Calculated properties

Calculations on SbSiTe₃ (No. 148) (temperature: 300, bands: hse06, carriers: electrons, doping: 19) with r2SCAN's bands fitted to HSE06's (without spin-orbit coupling) yield a HSE06 band gap of the band structure used of 0.92 eV.

With r2SCAN's bands fitted to HSE06's (without spin-orbit coupling), we obtain for Mg₂ZnO₃ (No. 164) (temperature: 300, bands: hse06, carriers: electrons, doping: 19) a HSE06 band gap of the band structure used of 4.99 eV.

Calculations on ZnBeO₂ (No. 122) (temperature: 300, bands: hse06, carriers: electrons, doping: 18) with r2SCAN's bands fitted to HSE06's (without spin-orbit coupling) yield a HSE06 band gap of the band structure used of 4.60 eV.

With r2SCAN's bands fitted to HSE06's (without spin-orbit coupling), we obtain for Mg3SeS2 (P-3m1) (temperature: 600, bands: hse06, carriers: holes, doping: 19) a HSE06 band gap of the band structure used of 2.94 eV.

With r2SCAN's bands fitted to HSE06's (without spin-orbit coupling), we obtain for Cd₂ZnTe₃ (No. 9) (temperature: 600, bands: hse06, carriers: holes, doping: 19) a HSE06 band gap of the band structure used of 1.77 eV.

Calculations on CdI2-type silicon disulfide (temperature: 300, bands: hse06, carriers: holes, doping: 19) with r2SCAN's bands fitted to HSE06's (without spin-orbit coupling) yield a HSE06 band gap of the band structure used of 2.22 eV.

Calculations on ordered Cd₀.₂₅Zn₀.₇₅S (No. 31) (temperature: 600, bands: hse06, carriers: holes, doping: 19) with r2SCAN's bands fitted to HSE06's (without spin-orbit coupling) yield a HSE06 band gap of the band structure used of 2.96 eV.

With r2SCAN's bands fitted to HSE06's (without spin-orbit coupling), we obtain for chalcopyrite BeSnAs₂ (No. 122) (temperature: 900, bands: hse06, carriers: holes, doping: 19) a HSE06 band gap of the band structure used of 1.26 eV.

With r2SCAN's bands fitted to HSE06's (without spin-orbit coupling), we obtain for silicon ditelluride (No. 15) (temperature: 600, bands: hse06, carriers: holes, doping: 19) a HSE06 band gap of the band structure used of 1.32 eV.

With r2SCAN's bands fitted to HSE06's (without spin-orbit coupling), we obtain for LaAgOTe (No. 129) (temperature: 900, bands: hse06, carriers: holes, doping: 19) a HSE06 band gap of the band structure used of 2.40 eV.

With r2SCAN's bands fitted to HSE06's (without spin-orbit coupling), we obtain for Na3TeF (Pm-3m) (temperature: 900, bands: hse06, carriers: holes, doping: 19) a HSE06 band gap of the band structure used of 3.29 eV.

With r2SCAN's bands fitted to HSE06's (without spin-orbit coupling), we obtain for Zn₂Al₂S₅ (No. 5) (temperature: 300, bands: hse06, carriers: electrons, doping: 19) a HSE06 band gap of the band structure used of 4.10 eV.

Calculations on BiInS3 (P21/m) (temperature: 600, bands: hse06, carriers: electrons, doping: 19) with r2SCAN's bands fitted to HSE06's (without spin-orbit coupling) yield a HSE06 band gap of the band structure used of 1.96 eV.

Calculations on BeCdSi₂As₄ (No. 82) (temperature: 600, bands: hse06, carriers: holes, doping: 19) with r2SCAN's bands fitted to HSE06's (without spin-orbit coupling) yield a HSE06 band gap of the band structure used of 1.80 eV.

Calculations on AgCd₂AlTe₄ (No. 121) (temperature: 300, bands: hse06, carriers: electrons, doping: 19) with r2SCAN's bands fitted to HSE06's (without spin-orbit coupling) yield a HSE06 band gap of the band structure used of 1.77 eV.

With r2SCAN's bands fitted to HSE06's (without spin-orbit coupling), we obtain for SrBi₂Te₄ (No. 166) (temperature: 600, bands: hse06, carriers: electrons, doping: 19) a HSE06 band gap of the band structure used of 1.00 eV.

With r2SCAN's bands fitted to HSE06's (without spin-orbit coupling), we obtain for Ba₄Bi₂O (No. 107) (temperature: 600, bands: hse06, carriers: holes, doping: 19) a HSE06 band gap of the band structure used of 1.11 eV.